First-principles data

At the MACE-MPA-0 (machine-learned potential) level, NaBiHf2O6 in Imm2 (-2% uniaxial strain along [001]) (remark: without LO-TO splitting) shows a highest zone-center phonon frequency of 762 cm⁻¹.
At the PET-OMAD-S (machine-learned potential) level, In2Al3N4As in R3m shows a volume of 14.3 Å³ per atom.
According to RPA@r2SCAN, HfSn2GeO8 in Cmm2 has a formation energy of -2.32 eV per atom.
At the hybrid DFT (HSE06) level, RhIr4Al5 in P4/mmm (remark: doubtful: it includes the strain energy of another functional's geometry) shows a formation energy of -1.21 eV per atom.
At the DFT (PBEsol) level, Ca2ZnNAs in P21/m (remark: doubtful) shows a mean electronic relative permittivity of 9.123, a mean lattice thermal conductivity at 300 K of 3.636 W/(m K), a mean lattice thermal conductivity at 300 K with a single isotope of each element of 3.671 W/(m K) and a long-wavelength refractive index (mean over directions) of 3.021.
According to HSE06+BSE, Na2LiInBr2Cl4 in P1 has a binding energy of the lowest direct exciton of 1.725 eV, an energy of the lowest bright exciton of 3.207 eV and a refractive index at 589 nm with excitons of 1.867.
At the LAK level, Co2HfGa in P4/mmm (+3% biaxial strain in the (001) plane, other dimensions held) shows a density of states within about 0.2 eV of the Fermi level of 0.752 states/eV per atom and a mean Fermi velocity of 2.746 10⁵ m/s.
At the DFT (PBEsol) level, YRu2Ge2 in I4/mmm (on the lattice of CaRu2Ge2) shows a resistivity times mean free path, ρλ (along c) of 9.678 10⁻¹⁶ Ω m².